the reaction HMe-amd* → Me-amd* + H* on Ni/Si-terminated NiSi(111) (HMe-amd: N,N'-dimethylacetamidine, Me-amd: N,N'-dimethylacetamidinate) was studied in optB88-vdW//rev-vdW-DF2 (remark: not checked against measurements), where its ΔE of reaction with adsorbates at infinite separation equals -0.37 eV.